Simulation summary

Within r2SCAN with semicore states, an O atom (bonded to 2 In and 2 Zn at 1.98 to 2.24 Å) in a-InGaZnO₄ (cooling rate 3 K/ps) (sample 2, generated by quenching, no defect introduced) (remark: such values missed their lab check; a learned potential made the glass) is found to have a C_Q (e²qQ/h) of ¹⁷O of -2.22 MHz.